Simulation summary

crystal & space group & system & functional & Seebeck coefficient at 900 K and a hole concentration of 10¹⁹ cm⁻³ in the constant relaxation time approximation [μV/K] & conductivity mass of holes (p = 10¹⁹ cm⁻³, T = 900 K) [m_0] & hole Fermi-surface complexity factor (carrier density 10¹⁹ cm⁻³, T = 900 K) & peak thermoelectric power factor (PF) for holes at 900 K with a constant relaxation time of 10 fs [μW/(cm K²)] & doping-optimized p-type power factor along the most favorable axis at 900 K for a 10 fs scattering time [μW/(cm K²)] & p-type power factor anisotropy at 900 K (best-axis peak over worst-axis value at the same doping) \\
\hline
In$_{4}$(P$_{2}$S$_{6}$)$_{3}$ & P2$_{1}$/c, #14 & temperature: 900, bands: hse06, doping: 19 & Boltzmann transport at a constant relaxation time (r2SCAN's bands fitted to HSE06's, with spin-orbit coupling) & 503 & 2.18 & 0.7 & 15.9 & 29.7 & 6.8 \\
Ag3VO4 & C2/c & temperature: 900, bands: hse06, doping: 19 & Boltzmann transport at a constant relaxation time (r2SCAN's bands fitted to HSE06's, with spin-orbit coupling) & 541 & 1.87 & 1.3 & 30.8 & 63.1 & 5.9 \\
Na2ZnSiTe4 & I-42m & temperature: 900, bands: hse06, doping: 19 & Boltzmann transport at a constant relaxation time (r2SCAN's bands fitted to HSE06's, with spin-orbit coupling) & 506 & 0.85 & 2.9 & 51.8 & 53.7 & 1.1 \\
Hg$_{2}$WO$_{4}$ (mercurous tungstate) & C2/c, #15 & temperature: 900, bands: hse06, doping: 19 & Boltzmann transport at a constant relaxation time (r2SCAN's bands fitted to HSE06's, with spin-orbit coupling) & 507 & 1.20 & 1.7 & 35.6 & 65.3 & 3.4 \\
LaVO4 & P21/c & temperature: 900, bands: hse06, doping: 19 & Boltzmann transport at a constant relaxation time (r2SCAN's bands fitted to HSE06's, with spin-orbit coupling) & 607 & 10.9 & 0.2 & 10.5 & 12.5 & 1.4 \\
AuScS$_{2}$ & R$\bar{3}$m, #166 & temperature: 900, bands: hse06, doping: 19 & Boltzmann transport at a constant relaxation time (r2SCAN's bands fitted to HSE06's, with spin-orbit coupling) & 369 & 0.56 & 1.1 & 26.2 & 35.3 & 1.6 \\
Mg2Si & Fm-3m & temperature: 900, bands: hse06, doping: 19 & Boltzmann transport at a constant relaxation time (r2SCAN's bands fitted to HSE06's, with spin-orbit coupling) & 331 & 0.41 & 7.5 & 99.1 & 99.1 & 1.0 \\
Al$_{2}$SiTe & I$\bar{4}$2d, #122 & temperature: 900, bands: hse06, doping: 19 & Boltzmann transport at a constant relaxation time (r2SCAN's bands fitted to HSE06's, with spin-orbit coupling) & 469 & 0.58 & 3.3 & 66.4 & 67.1 & 1.0 \\
ScSb3Te6 & R-3m & temperature: 900, bands: hse06, doping: 19 & Boltzmann transport at a constant relaxation time (r2SCAN's bands fitted to HSE06's, with spin-orbit coupling) & 487 & 1.05 & 2.1 & 36.1 & 43.5 & 2.0 \\